Simulation summary

Crystal & Symmetry & Case & Theory & Remark & Result & experiment \\
\hline
Al4As3Sb & Pmm2, #25 & -2.4% (100) biaxial strain & LDA & - & strain energy per atom 12.56 meV per atom; mean in-plane normal stress in the tension-positive convention -3.578 GPa & - \\
InSc2BN4 & Cm, #8 & -0.75% (010) biaxial strain & PBEsol & - & reciprocal of the direction-averaged inverse hole effective mass 1.232 mₑ; strain energy per atom 0.927 meV per atom; mean in-plane normal stress in the tension-positive convention -1.585 GPa & - \\
HfTa & I41/amd & - & PBEsol & - & DOS within ~0.4 eV of EF 1.577 states/eV per atom & - \\
SnMoS4 & P3m1, #156 & - & PBEsol & doubtful: it includes the strain energy of another functional's geometry & formation energy -0.47 eV per atom & - \\
delta-HfN & - & - & PBEsol & - & unit-cell parameter a 4.507 Å; crystal density 13.97 g cm⁻³; average nearest-neighbor distance ⟨dNN⟩ 2.253 Å; minimum first-shell distance around N 2.253 Å; maximum first-shell bond length around nitrogen 2.253 Å & a = 4.51 Å (NaCl type, powder, 302 K, X-ray diffraction), density = 13.8 g/cm³ (cubic, 298 K) \\
Ge & - & - & Tersoff (force field) & - & bulk modulus 76 GPa & bulk modulus = 75 GPa (diamond, single crystal, adiabatic) \\
Sc2Te3 & - & sheet & PBEsol & - & electron affinity 4.83 eV & - \\
BiSbSe3 & - & ultrathin sheet, ε_biax = +2.25% in plane & PBE0@PBE & doubtful & ionization potential (IP) 6.43 eV & - \\
RhNi5Al6 & P4/mmm, #123 & - & MACE-MPA-0 (machine-learned potential) & - & elastic stiffness coefficient c44 113.3 GPa; Poisson's ratio νH in the Hill approximation 0.309; vL (polycrystal) 6.652 km/s; transverse sound velocity vt of the polycrystalline aggregate 3.500 km/s; Debye temperature from elastic constants 505.1 K & - \\
o-HfO2 & Pca21, #29 & at a pressure of 2.5 GPa & r²SCAN & - & electron band mass 1.83 mₑ & - \\
Hf4Ir7Co & C2/m, #12 & - & PET-OMat-S (machine-learned potential) & - & lowest optical phonon frequency at Γ (imaginary shown as negative) -93.50 cm^-1 & - \\
SrTiO3 & Pm-3m & on the lattice of SrHfO3 & PBEsol & doubtful & reciprocal of the direction-averaged inverse hole effective mass 1.266 mₑ & - \\
ZrW2TiSi4 & Pmm2, #25 & (100) biaxial strain, ε∥ = +1%, ε⊥ = 0 & PBE & - & DOS within ~0.2 eV of EF 0.465 states/eV per atom; strain energy per atom 3.945 meV per atom; mean in-plane normal stress in the tension-positive convention 3.883 GPa & - \\
InAlNSb & Cm, #8 & - & optB86b-vdW & - & DOS within ~0.2 eV of EF 0.256 states/eV per atom & - \\
SrFBr & P4/nmm, #129 & cell parameters taken from SrFCl & r²SCAN & - & computed Eg^dir 5.596 eV & - \\
CdHgAsF & R3m, #160 & - & PBE & - & crystal density 6.295 g cm⁻³; average nearest-neighbor distance ⟨dNN⟩ 2.418 Å; unit-cell parameter a 4.486 Å; length of lattice vector c 18.48 Å; ⟨d⟩ from the F site to its 4 NNs 2.627 Å & - \\
SiGe & Pmma, #51 & at a pressure of 6 GPa & Tersoff (force field) & - & average volume per atom 20.0 Å³/atom & - \\
Bi2Sr2MgCu2O8 & I4/mmm, #139 & at a pressure of 1.5 GPa & PBE+D3 & - & average volume per atom 14.0 Å³/atom & - \\
Ba2ScGaO4F2 & I4/mmm, #139 & +1% (110) biaxial strain & PBEsol & - & computed band gap Eg 3.38 eV & - \\
cubic perovskite CsPbF3 & - & (001) biaxial strain, ε∥ = +1.5%, ε⊥ = 0 & PBEsol & - & average nearest-neighbor distance ⟨dNN⟩ 2.620 Å; minimum first-shell distance around F 2.402 Å; maximum first-shell bond length around fluorine 2.438 Å & - \\
CdHg4S5 & I-4m2 & - & PBE & without LO-TO splitting & top zone-centre optical mode 257 cm^-1 & - \\
Nb2CrCo3 & P63/mmc, #194 & - & LDA & - & computed band gap Eg 0.00 eV & - \\
NaAgHgO2 & I4mm & at 7.5 GPa & MACE-MPA-0 (machine-learned potential) & - & average volume per atom 14.7 Å³/atom & - \\
MnBiTe3 & C2/m & - & rev-vdW-DF2 & - & unit-cell parameter a 7.328 Å; b lattice parameter 12.52 Å; length of lattice vector c 6.830 Å; crystal density 7.179 g cm⁻³; average nearest-neighbor distance ⟨dNN⟩ 2.759 Å; β angle of the conventional unit cell 107.3 ° & - \\